## a shorted capacitor of polar (Pca21) HfO2 (111) between Ru(0001) electrodes, 6 cation planes thick, hcp Ru strained to fit the film, abrupt single-domain model, polarization counted from cubic fluorite, with 1/2 O removed and 1/2 N added for each outermost cation at its top interface
RPBE on r2SCAN+rVV10 geometries results
remark: not checked against measurements
interface-averaged electron Schottky barrier in the up-polarized state minus that in the down-polarized state: -0.19 eV
energy difference between polarization states (up minus down): -0.20 J/m²

## MgZn3Se4 [P-43m, #215], Sb-on-Mg substitution, ordered alloy
DD-RSH-CAM results
upper limit of the stable charge-state range: 3 e
lowest stable charge state: -1 e

## hexagonal GaN, Ca–Mn defect pair (Ca_{Ga}–Mn_{Ga}), charge -1, spin 2, about Cs symmetry, nucleus: Ga with 4 N at 1.90 to 1.96 Å, 3.29 Å from the atom with the most spin, mean of 2 alike
PBEsol on HSE06 geometries results
remark: the isotropic part lacks core polarization
A_iso(⁶⁹Ga): 15.7 MHz
axial hyperfine coupling constant b of ⁶⁹Ga (with A∥ = a + 2b): 0.80 MHz

## clean Re(0001), reaction TiCl4 → TiCl3* + Cl* (dissociative adsorption), 1.05 nm² supercell
RPBE//r2SCAN+rVV10 results
remark: not checked against measurements
adsorption energy of the reactant before it reacts (negative values mean binding): -0.77 eV
energy of the product at the best site found, relative to the separated reactants: -0.73 eV

## amorphous phase of In-Ga-Zn-O with 1:3:6 cation stoichiometry, O atom (bonded to 1 In and 2 Ga; 3.08 Å from the defect) at an O vacancy (charge +2; the missing O was bonded to 2 Ga and 1 Zn; nearest metals Ga at 1.8 Å, Zn at 1.9 Å, Ga at 2.7 Å, In at 3.1 Å and Zn at 3.1 Å)
HSE06 on r2SCAN geometries results
remark: such values missed their lab check; a learned potential made the glass
¹⁷O quadrupolar coupling constant C_Q: 3.77 MHz

## lone Co adatom on 3% biaxially compressed Cu(110)
transition-state theory on PBEsol with r2SCAN+rVV10's prefactor results
remark: not checked against measurements; the prefactor is assumed, and may be tenfold off
exchange rate per path with a surface atom at 25 °C: 6e+08 s⁻¹
exchange rate per path with a surface atom at 100 °C: 3.7e+09 s⁻¹
exchange rate per path with a surface atom at 250 °C: 2.9e+10 s⁻¹
exchange rate per path with a surface atom at 400 °C: 9e+10 s⁻¹

## free-standing HfO2 slab (parent phase: monoclinic P21/c, orientation: (-101), cation layers: 8), H2O adsorbed on both faces, 5 per 35 Å² on each
one-shot HSE06 on r2SCAN+rVV10 orbitals and geometries results
remark: not checked against measurements; some molecules are loosely bound and turn easily; sensitive to the arrangement of H; the k-mesh can miss a band edge
ionisation potential averaged over the two faces: 6.71 eV
electron affinity χ (two-surface average): 0.92 eV

## CHOH adsorbed on (0001)-oriented ruthenium after prior adsorption of 1.3 C₅H₅ groups per nm², supercell area of 1.59 nm²
optB88-vdW//rev-vdW-DF2 results
remark: the same calculation in rev-vdW-DF2 missed its lab check on clean surfaces; an adsorbed state may be short-lived; the clean surface's cell may differ in width
ΔE_ads relative to the clean surface (positive = weaker adsorption): 0.01 eV